formula; space group; system; theory; lowest zone-center optical phonon frequency (negative if imaginary) [cm⁻¹]
zinc metasilicate (ZnSiO3); C2/m; -; MACE-MPA-0 (machine-learned potential); 100.8
tellurium-I; -; ε_biax = +1.5% in the (0001) plane; PET-OMat-S+D3(BJ) (machine-learned potential); 81.58
SrMgTi2O6; I4mm; -; MACE-MPA-0 (machine-learned potential); -64.01
Ni4NbZrSi4; Cmmm; -; MACE-MPA-0 (machine-learned potential); 85.65
InAlP2; P-4m2; -; GFN1-xTB (tight binding); 67.35
Sn2GeSi; Pmm2; ε_biax = +2% in the (001) plane; GGA-PBE; 60.08
SnSiS2Se2; P2/m; in the unit cell of SnGeS2Se2; rev-vdW-DF2; 89.45
InGaAlP3; P3m1; -; MACE-MPA-0 (machine-learned potential); 61.02